crystal; symmetry; case; functional; remark; result
Ti2IrPtNi2Ga2; P-4m2, no. 115; -; HSE06; -; density of states within about 0.2 eV of the Fermi level 0.561 states/eV per atom
VMnFeMg; P-43m, no. 215; -; PET-OMat-S (machine-learned potential); -; formation energy 0.06 eV/atom
MgMnRh2; Fm-3m; -; LAK; not the ground state; formation energy -0.49 eV/atom
Mg2ZnHgSe4; Cm, no. 8; uniaxial [100] strain of -2%; PBEsol; -; volume 25.6 Å³/atom
Mg2SnSiN4; Ama2, no. 40; -; revTPSS; doubtful: it includes the strain energy of another functional's geometry; energy relative to the I-42m order 36.35 meV/atom
Hg3Zn4S5Se2; R3m, no. 160; -; HSE06; -; theoretical band gap 0.71 eV
CaYFe2O5; P4/mmm, no. 123; lattice fixed to that of BaYFe2O5; HSE06; -; net magnetic moment 1.00 μB/atom
Sr5Ga5Sn; P-6m2, no. 187; -; PET-MAD-S 1.6 (machine-learned potential); -; "shear modulus (Hill average) 24.49 GPa; Young's modulus (Hill average) 60.28 GPa; elastic constant C11 65.81 GPa; elastic constant C12 21.34 GPa; elastic constant C13 20.56 GPa; elastic constant C33 80.44 GPa"